DFT results

trigonal In3NPAs in P3m1, (11-20) surface plane, thickness t = 6.0 Å | r2SCAN | surface formation energy: 0.6 J/m^2
trigonal CdZnSeTe in P3m1, Sb_Te defect (next to 3 Cd and 1 Zn), 12.5% Sb doping | PBE (remark: doubtful: the moment doesn't fit the electron count, so bands are partly filled on this k-mesh) | total magnetic moment per cell: 0.668 Bohr magnetons | largest atomic spin magnetic moment: 0.143 Bohr magnetons
monoclinic MgCd2ZnTe4 in Cm | PBE0@PBE | calculated band-gap energy: 2.4 eV
β-Si3N4 in P63/m, (0001) surface, 7.3 Å film | PBEsol | CBM depth below vacuum: 4.0 eV; vs experiment: Si3N4 (amorphous): electron affinity 2.1 eV
alpha-quartz germanium oxide in P3_221, (0001) surface plane, thickness t = 11.3 Å | PBEsol | VBM depth below vacuum: 8.1 eV
YScInN3, (010) film, about 7 Å thick (on the ordered crystal's own axes), with Bi for the outermost Y | vdW-DF-C09 | VBM depth below vacuum: 3.7 eV
C54 titanium disilicide in Fddd, (001) surface plane, thickness t = 4.3 Å | PBEsol | electron work function: 4.1 eV; vs experiment: TiSi2 (Fddd): work function 3.95 eV
delta-titanium dihydride in Fm-3m, (111) surface plane, thickness t = 5.1 Å | PBE | slab thickness between the outermost nuclei: 4.259 Å | minimum interatomic distance: 1.921 Å
rhombohedral GeBiSbTe4 in R3m, nanosheet, thickness of 2 layers | rev-vdW-DF2 | me*: 0.09 mₑ
antiperovskite Fe3ZnC | PBE | mean density of states in a window of roughly ±0.4 eV centred on EF: 0.853 states/eV per atom | spin polarization ratio near the Fermi energy: -49.05 % | largest atomic spin magnetic moment: 1.453 Bohr magnetons
MgZnO2 in Cmmm | MACE-MPA-0 (machine-learned potential) | average volume per atom: 13 Å³/atom
monoclinic ordered Zr0.5Ti0.5Si in P2_1/m, (010) surface plane, thickness t = 7.4 Å | PW91 (remark: doubtful: it includes the strain energy of another functional's geometry) | surface formation energy: 1.8 J/m^2
tetragonal LiAgCl2 in P4/mmm, (110) surface plane, thickness t = 8.0 Å | RPBE (remark: doubtful: it includes the strain energy of another functional's geometry) | surface formation energy: -0.1 J/m^2
3R-molybdenum(IV) sulfide in R3m, nanosheet, thickness of 3 layers | non-SCC DFTB+LJ (tight binding) | me*: 0.57 mₑ
OsPt4 in R-3m, (10-11) surface, 9.5 Å film | LDA | mean density of states in a window of roughly ±0.2 eV centred on EF: 1.278 states/eV per atom
monoclinic Sr4AlTaO8 in C2/m | HSE06@PBE | calculated width of the largest electronic gap close to EF: 4.850 eV | calculated HOMO-LUMO energy gap ΔEHL: 4.850 eV
orthorhombic MoFeP in Pnma | PBE | enthalpy of formation: -0.6 eV per atom
CrB-type calcium monosilicide, Ga_Si defect, 12.5% Ga doping | PBE | mean density of states in a window of roughly ±0.4 eV centred on EF: 0.392 states/eV per atom
hexagonal ordered W0.5Mo0.5N in P-6m2, Va_W^{×} defect, 36 atoms per supercell, pure elements as reference | PBEsol | energy of formation: -1.4 eV
hcp elemental silver in P6_3/mmc, O_i^{×} defect, supercell of 36 atoms | PBEsol | maximum host-atom displacement: 0.182 Å
monoclinic PbCd4S5 in C2/m, (010) surface plane, thickness t = 3.9 Å | PBE0@PBE | calculated band-gap energy: 3.5 eV
HgZnSiSe4 in I-4, neutral Hg vacancy, 35-atom cell, from the pure elements | MACE-MPA-0 (machine-learned potential) | energy of formation: 0.8 eV
trigonal Ga5InN6 in P3m1, Va_N^{×} defect (site 2 of 6), supercell of 48 atoms | r2SCAN | avg. 1NN radial relaxation around the defect (+ outward, − inward): -0.057 Å | maximum host-atom displacement: 0.223 Å
Ge3N4 in I-43d, B substituting for Ge, 1 in 12 | LDA (remark: doubtful: it includes the strain energy of another functional's geometry) | energy of substitution: 0.2 eV